First-principles data

compound, system, method, remark, result
"methylated amorphous SiO2 (a model of SiOCH), with 2.8 Si-CH3 and 1.4 OH per nm²", "reaction O-H* + SiMe(NMe2)3 → O-SiMe(NMe2)2* + HNMe2 (SiMe(NMe2)3 = tris(dimethylamino)(methyl)silane), 1.45 nm² cell, gas at 10 Pa", transition-state theory on rev-vdW-DF2//r2SCAN+rVV10, this method missed its lab check on sticking probabilities; one patch of a glass that a learned potential made; the slab may have a lower form, "Arrhenius activation energy at 250 °C, relative to the adsorbed state 0.64 eV; log10 k_fwd (k_fwd in s⁻¹, adsorbed reactant) at 250 °C 4.5; log10 of the backward rate constant (s⁻¹) at 250 °C -1.3; decadic logarithm of the reaction probability per incident molecule at 250 °C -6.9"
gaseous WCl4Br, name: bromotetrachlorotungsten, ωB97X-D3(BJ), -, highest chlorine atomic spin population (Hirshfeld) 0.08; Hirshfeld spin population on the Br atom 0.06
Ti at the Σ5 [001] symmetric tilt grain boundary with (310) boundary plane in fcc Cu, "on Cu sites, solute coverage 1.24 atoms/nm²", LDA, -, magnetic moment of the Ti impurity 0.00 Bohr magnetons
solid Ru(C5H4Br)(C5H5) (C5H4Br has SMILES Brc1ccc[cH-]1), "molecular crystal in the P21/m structure, primitive cell of 2 formula units", r2SCAN-D4//rev-vdW-DF2, "the same calculation in rev-vdW-DF2 missed its lab check on differences between like compounds; melting and decomposition are ignored; this method overstates metal-organics' vapor pressures, on average over tenfold", log₁₀[p_vap(25 °C)/Pa] 1.3; log₁₀[p_vap(75 °C)/Pa] 3.3; log₁₀[p_vap(125 °C)/Pa] 4.9; T_sub at a vapor pressure of 1 Torr 317 K
bare W(110), "reaction F* + BF2* → BF3 (ligand's removal by a reducing agent's fragment; following BF3 → BF2* + F*; the grafted B is bonded to two W of the surface), 1.13 nm² cell", r2SCAN+rVV10, -, transition-state Bader charge of the reacting B atom 1.36 e
the reactant complex of the gas-phase protolysis TaCl5 + N2H4 → Ta(NH2NH)Cl4 + HCl, singlet, PBE0-D3(BJ)//ωB97X-D3(BJ), not checked against measurements, "enthalpy minus the summed enthalpies of the isolated reactants, all at 298 K -123.2 kJ/mol"
baddeleyite-type HfO2, "interstitial Mn (Mn_i), in the lowest-energy configuration along its migration path", HSE06, a rival form or path lies close; not checked against measurements, "relaxation volume for q = +3, E_F at the VBM 9.1 Å³; relaxation volume at charge +3, Fermi level at the bottom of the conduction band 9.3 Å³"
Si substituting for Ru at the Σ9 (221)[1-10] symmetric tilt grain boundary in CsCl-type RuAl, "most stable site, one solute atom per 0.80 nm²", r2SCAN, -, distance between the silicon solute and its closest ruthenium neighbor 2.36 Å; distance between the silicon solute and its closest aluminum neighbor 2.45 Å; net atomic charge of the Si solute (Bader) -0.26 e; V_Vor(Si solute) 14.4 Å³